Computed values

NSc2Sn2Y2 (space group I4/mmm) / DFT (PBEsol) / B0 88 GPa
BiNbRu (space group F-43m) / r2SCAN meta-GGA / lowest zone-center optical phonon frequency (negative if imaginary) 161.3 1/cm / relative permittivity εr (electronic contribution, averaged over directions) 22.18 / orientation-averaged phonon thermal conductivity at 300 K 14.89 W/(m·K) / isotropic average of the lattice thermal conductivity tensor at 300 K in the absence of isotopic disorder 15.10 W/(m·K) / long-wavelength index of refraction (isotropic average) 4.709 / birefringence (ne − no) 0.000
Cd2Hg2Mg2S5Te (space group C2) / r2SCAN meta-GGA / cell volume per atom 26.2 Å3/atom
ordered TaW0.5Mo1.5 (space group Amm2) / DFT (PBEsol) / room-temperature resistivity 4.7 μΩ·cm